We ran r²SCAN on orthorhombic AuLa2Ni (Pmn2_1) and found that its NN Ni–Au separation is 2.92 angstrom and its NN La–Ni separation is 3.00 angstrom.

We ran r²SCAN on RaNb2F11 (Ibam) and found that its DOS at EF with SOC is 0.09 per eV per atom.

We ran r²SCAN on CuAg4Ga2 (Cmmm) and found that its Cu-site Vzz is 1.21 ×10²¹ V/m², its EFG asymmetry (Cu) is 0.57, its abs(CQ) for Cu is 6.42 MHz, its maximum copper nuclear quadrupole resonance (NQR) frequency is 3.37 MHz, its Ga-site Vzz is 3.01 ×10²¹ V/m² and its EFG asymmetry (Ga) is 0.56.

We ran r²SCAN on monoclinic K3LiO6Pu2 (C2/m) and found that its V/N is 16 Å³/atom.

When tetragonal CrIn5Mg (P4/mmm) is calculated with r2SCAN + spin-orbit coupling, the orbital moment of Cr for c-axis magnetisation is -0.033 μ_B and the Cr orbital moment for magnetization along the a axis is -0.024 μ_B.

We ran r2SCAN+rVV10 on triclinic C11H16ClN3O6S2 (P-1) and found that its electron density-of-states effective mass is 13 m₀, its conduction band effective density of states Nc at room temperature is 1.2e+21 per cm³, its energy distance from the lowest conduction band to the next is 0.01 eV, its mh* is 19 m₀, its mh* (DOS) is 12 m₀ and its effective density of states in the valence band at room temperature is 1e+21 per cm³.

When tetragonal Al3CoIr2 (P4/mmm) is calculated with r²SCAN, the single-crystal elastic constant C11 is 399 GPa, the single-crystal elastic constant C12 is 143 GPa, the single-crystal elastic constant C13 is 147 GPa, the single-crystal elastic constant C33 is 386 GPa, the single-crystal elastic constant C44 is 147 GPa and the single-crystal elastic constant C66 is 147 GPa.

We ran r2SCAN+rVV10 on GaSbS3 (Pnma) and found that its bulk-to-shear modulus ratio is 1.53, its speed of longitudinal sound waves is 3.32 km/s, its vt is 1.96 km/s, its Debye-averaged speed of sound is 2.18 km/s, its θD is 229 K and its minimum lattice thermal conductivity κ_min is 0.50 W/(m·K).

When trigonal Ba3CdNb2O9 (P-3m1) is calculated with r²SCAN, the Bader volume averaged over Ba sites is 22.5 Å³, the Bader volume averaged over Cd sites is 13.1 Å³, the Bader volume averaged over Nb sites is 8.9 Å³ and the Bader volume averaged over O sites is 13.4 Å³.

We ran r²SCAN on rhombohedral OSc3 (R-3c) and found that its E_f is -1.6 eV per atom.

When monoclinic Ge3Se4 (C2/m) is calculated with r²SCAN, the bulk modulus is 51 GPa.

When hexagonal Pt2Sc3Sn3 (P-62m) is calculated with r²SCAN, the L* value is 79, the CIELAB a* is 1, the CIELAB yellow-blue coordinate b* is 2 and the metric chroma C*ab is 3.